First-principles data

YSc2N3 (Immm) by HSE06 => calculated bandgap 0.91 eV
27R-SiC (R3m) by GFN1-xTB (tight binding) => calculated bandgap 2.34 eV; vs experimental value: SiC (phase not stated): band gap = 3.23 eV (one of several polytypes)
HfZr2SiO8 (Pmm2, #25) by HSEsol => calculated bandgap 3.02 eV
VSeTe, 2D sheet, uniaxial ΔL/L0 = +1.5% along the in-plane direction orthogonal to a shortest lattice vector by LDA => calculated bandgap 0.00 eV
K2NaCl3 (P-3m1, #164), biaxially strained by -1.5% in the (0001) plane by HSE06@PBE => calculated bandgap 6.50 eV
ordered In0.5Ga0.25Al0.25N (Cm, #8), uniaxial strain ∥ [100]: +2.25% by HSE06@PBE => calculated bandgap 1.65 eV
ordered GaTa0.5Nb0.5N2 (P-6m2, #187), ordered P-6m2 structure with 20% unlike-atom pairs by LDA => calculated bandgap 0.00 eV
t-hafnia by HSE06 => calculated bandgap 6.30 eV; vs experimental value: HfO2 (phase not stated): band gap = 5.5 eV (bulk)
Ag3In3Sn2 (Pm, #6) by LDA => calculated bandgap 0.00 eV
PdNi3 (R-3m, #166) by WC => calculated bandgap 0.00 eV
WTe2, sheet, +2% biaxial strain in its plane by HSE06@PBE => calculated bandgap 1.38 eV
ordered Sn0.875Ge0.125O (Cm, #8) by PW91 => calculated bandgap 1.29 eV
ordered Ta0.5Nb0.5Co3 (P-6m2, #187), uniaxial strain ∥ [0001]: -1.2% by PW91 => calculated bandgap 0.00 eV
ordered In0.5Ga0.25Al0.25Sb (Pmm2, #25), +2% [010] uniaxial strain, lateral dimensions fixed by PBE+D3 => calculated bandgap 0.19 eV
Sn4C3Ge (P3m1, #156), uniaxial strain ∥ [0001]: -1.5% by LDA => calculated bandgap 0.00 eV
SnGeSi2O8 (Cmm2) by GW (G0W0@PBE) => calculated bandgap 4.81 eV
TiSnS4 (Pc, #7) by LDA => calculated bandgap 0.00 eV
NaSb (P4/mmm), +1% biaxial strain in the (001) plane by WC => calculated bandgap 0.00 eV; vs experimental value: unstrained NaSb (P21/c): band gap = 0.82 eV
WSSe, 2D sheet, biaxial in-plane strain ε = +1.5% by PBE0@PBE => calculated bandgap 2.77 eV
LuF3 (P-3m1) by GW (G0W0@PBE) (remark: doubtful: a single step from semilocal orbitals may not be sound here) => calculated bandgap 7.26 eV
cesium tin(IV) bromide (Cs2SnBr6) (Fm-3m, #225), at the lattice parameters of Cs2SnI6 by HSEsol => calculated bandgap 2.78 eV
Al3SbAs2 (I-4m2, #119) by HSE06@PBE => calculated bandgap 1.78 eV
TiSiC2 (R3m, #160), uniaxial strain ∥ [0001]: +3.6% by optB88-vdW => calculated bandgap 1.17 eV
Pd2TeSe3 (Pc) by optB88-vdW => calculated bandgap 0.00 eV